DFT results

formula & space group & system & theory & result \\
\hline
MgNi$_{10}$V$_2$O$_{16}$ & R-3m, no. 166 & - & r2SCAN+U & density 5.67 g/cm³ \\
Sc2NbB5 & Cmcm & spin-orbit: if heavy & r2SCAN & phonon-limited resistivity at 300 K along the best direction in r2SCAN, with any correction for spin-orbit coupling 10.04 μΩ cm; ratio of the highest to the lowest resistivity by direction in r2SCAN, with any correction for spin-orbit coupling 3.71; phonon-limited resistivity at 77 K by Ziman's formula 0.65 μΩ cm; rise of the phonon-limited resistivity with temperature at 300 K in r2SCAN, with any correction for spin-orbit coupling 0.530 % per K; Drude lifetime of the electrons at 300 K in r2SCAN, with any correction for spin-orbit coupling 17.2 fs; plasma energy in r2SCAN, with any correction for spin-orbit coupling 4.14 eV \\